Computed values

CoSO$_4$ (#62), neutral Co-on-S antisite defect (CoS), cell size N$_{atoms}$ = 48 | DFT-PBEsol (remark: not the ground state; doubtful) | theoretical E$_{gap}$ (HOMO-LUMO) 0.114 eV
CmSe$_2$ (#129), As incorporated on the Se sublattice (AsSe) (8-fold site), 1 in every 16 substituted | DFT (LDA) | electronic density of states near the Fermi level (within about 0.4 eV) 0.219 states/eV per atom | max. atomic spin moment m$_s$ 6.636 Bohr magnetons
Sr$_3$PtIn$_3$Sn$_2$ (#157), neutral Sn-on-In antisite defect (SnIn), cell size N$_{atoms}$ = 27 | WC | electronic density of states near the Fermi level (within about 0.4 eV) 0.381 states/eV per atom
VCoPtPd (#119) | DFT-r2SCAN (remark: doubtful: it includes the strain energy of another functional's geometry) | ΔE$_f$ -0.29 eV per atom
Sr$_2$MgS$_3$ (10$\bar{1}$0) surface (#164), 14.0 Å thick film | r2SCAN+D3(BJ) | ionization energy 4.45 eV
CoSeBr (#12), two-dimensional structure, 4 ML | DFT (LDA) | ionization energy 5.15 eV
pyrite-type CdO$_2$ | MACE-MPA-0 (machine-learned potential) | longitudinal wave speed c$_L$ in a polycrystal 4.936 km/s | polycrystalline transverse sound velocity 2.235 km/s | Debye temperature Θ$_D$ from the average sound velocity 319.4 K
InVSe2 (P-6m2), (11-20) surface, 8.2 Å film | DFT (LDA) (remark: doubtful: it includes the strain energy of another functional's geometry) | γ$_{surf}$ 1.05 J m-2
Au3AgIn3Sn (Pmm2) | optB88-vdW | electronic density of states near the Fermi level (within about 0.4 eV) 0.327 states/eV per atom
NiCu$_2$ (0001) surface (#164), 12.2 Å thick film | DFT-r2SCAN (remark: doubtful) | workfunction 4.94 eV
Mg$_3$Au$_2$Zn$_2$ (#65) | DFT-r2SCAN | atomic volume 17.1 Å^3/atom
Al5InGa6O18 (P1) | HSEsol | strong-absorption onset (α = 10 μm⁻¹) 5.804 eV | spectral reflectance at 589 nm 6.153 % | refractive index at a wavelength of 589 nm 1.660 | optical extinction coefficient at a wavelength of 589 nm 0.000 | refractive index at a wavelength of 193 nm 1.891 | optical extinction coefficient at a wavelength of 193 nm 0.237